Calculated properties

Compound, System, Method, Remark, Nuclear quadrupole coupling constant C_Q of ¹⁷O [MHz]
amorphous InGaZnO4 of low density (5.24 g/cm³), "O atom (bonded to 2 In and 1 Ga; to 1 In, 1 Ga and 1 Zn without the defect; 3.01 Å from the defect) at an O vacancy holding two H (charge +2; as one H on metal and a hydroxyl; the missing O was bonded to 2 In and 2 Zn; nearest metals Zn at 1.9 Å, Zn at 2.0 Å, In at 2.3 Å, In at 2.7 Å and Ga at 3.5 Å)", LAK on r²SCAN geometries, such values missed their lab check; a learned potential made the glass, 3.76